Computed values

- intermetallic Hf3RuPd2, (110) film, ~9 Å thick, outermost Pd replaced by Pt: HSE06 calculated energy band gap 0.00 eV
- heazlewoodite-type Ni3Se2, (10-10) surface plane, 8.6 Å thick: r²SCAN calculated energy band gap 0.00 eV
- LaCuS2 (lanthanum copper sulfide) (space group #156), (11-20) surface plane, 6.1 Å thick: LDA calculated energy band gap 1.24 eV
- Ba2Au5Ga, (100) film, about 10 Å thick (on the ordered crystal's own axes), with Zn for the outermost Au: PBEsol calculated energy band gap 0.00 eV
- intermetallic Ti4Mo (space group #87): HISS calculated energy band gap 0.00 eV
- intermetallic FrK2Ag3Bi2 (space group #166): HSE06 calculated energy band gap 1.44 eV
- intermetallic YAu4Sn (space group #123), (101) surface plane, 13.5 Å thick: PBEsol calculated energy band gap 0.00 eV
- intermetallic Fe3Co4 (space group #139): r²SCAN calculated energy band gap 0.00 eV
- intermetallic BaPdAg2In4 (space group #166), (10-10) surface plane, 5.4 Å thick: PBEsol calculated energy band gap 0.00 eV
- Tl3Al3Se4Te2 (space group Cm): GW (G0W0 from HSE06) calculated energy band gap 0.81 eV
- RbSiH3 (space group P21/m), (010) surface, 13.4 Å film: HSE06 calculated energy band gap 3.12 eV
- intermetallic CoGa2Al6 (space group #71), (110) surface plane, 13.5 Å thick: OFR2 calculated energy band gap 0.00 eV
- Sc3GaO (space group Pmmm): BEEF-vdW calculated energy band gap 0.00 eV
- HfNb2Si2 (hafnium niobium silicide) (space group #127), (101) surface plane, 10.8 Å thick: HSE06 calculated energy band gap 0.00 eV
- IrSbAs, (001) film, ~9 Å thick, indexed on the ordered crystal's axes: PBEsol calculated energy band gap 0.00 eV
- Al3In2P2Sb3 (space group #44): HSE06 calculated energy band gap 1.46 eV
- CdMg3Zn2Te6 (space group Cm): HSE06@PBE calculated energy band gap 2.34 eV
- Ba2TaAs3 (barium tantalum arsenide) (space group #63): HISS calculated energy band gap 0.00 eV
- intermetallic Ta2W2Mo (space group #166), (10-11) surface plane, 11.3 Å thick: HSE06 calculated energy band gap 0.00 eV
- Tl6SePo2 (space group #12), (001) surface plane, 8.2 Å thick: HSE12s calculated energy band gap 0.20 eV
- intermetallic Mg2Pt (space group #140), (101) surface plane, 6.3 Å thick: r²SCAN calculated energy band gap 0.00 eV
- intermetallic Y2ScAg (space group #123): r²SCAN calculated energy band gap 0.00 eV
- In2AlN3 (indium aluminum nitride) (space group #164): HSE06 calculated energy band gap 2.25 eV
- Mo3WS4Se4 (space group Pm): HSE06+D3 calculated energy band gap 1.49 eV